Computed values

InAuO2 (R-3m, rhombohedral) (-3% uniaxial strain parallel to [11-20]) was studied in r2SCAN meta-GGA, where its average strain perpendicular to the loading direction equals 0.810 %.
KSbO3 (Pnma) was studied in DFT (PBEsol), where its maximum first-shell Sb–neighbour separation r_max equals 1.996 angstrom.
TaSb2VO10 (Amm2, orthorhombic) (+2.25% (010) biaxial strain) was studied in PET-MAD-S 1.6 (machine-learned potential), where its E_strain equals 11.79 meV atom⁻¹ and its ⟨σ∥⟩ (tension positive) equals 5.112 GPa.
Within r2SCAN meta-GGA, a 2D sheet of WS2 (both in-plane lattice constants changed by +1.6%) is found to have an average nearest-neighbor distance ⟨dNN⟩ of 2.422 angstrom, a thickness between the outermost atoms of 3.086 angstrom, a smallest first-neighbour distance of tungsten of 2.422 angstrom and a maximum first-shell W–neighbour separation r_max of 2.422 angstrom.
Within PBE+D3, InAlPSb (P3m1) is found to have a density of states within about 0.2 eV of the Fermi energy of 0.086 states/eV per atom.
Within EAM (force field), Ti3Al5 (Pmmm) (+3% biaxial strain in the (010) plane, other dimensions held) is found to have an E_strain of 11.27 meV atom⁻¹ and a ⟨σ∥⟩ (tension positive) of 3.112 GPa.
SnIn2Au2Sb (P-4m2, tetragonal) was studied in MACE-MPA-0 (machine-learned potential), where its elastic tensor component C44 equals 3.65 GPa.
Within DFT (PBE), Cu3BrI2 (Cm) (Cm order) is found to have an effective mass of electrons of 0.15 m_e.
Within DFT (PBEsol), Ag3Ni3Mo2 (Pm, monoclinic) is found to have a density of states within about 0.2 eV of the Fermi energy of 0.841 states/eV per atom.
Within DFT (PBEsol), HfGeO4 (Cmmm, orthorhombic) is found to have a calculated minimum direct energy gap of 1.450 eV.
Within DFT (PBEsol), In5N2Sb3 (R3m, rhombohedral) is found to have a density of states within about 0.2 eV of the Fermi energy of 0.220 states/eV per atom.
PbTiTa2Se8 (Cm) (+0.8% biaxial strain in the (001) plane) was studied in DFT (PBEsol), where its atomic volume equals 26.8 A^3/atom.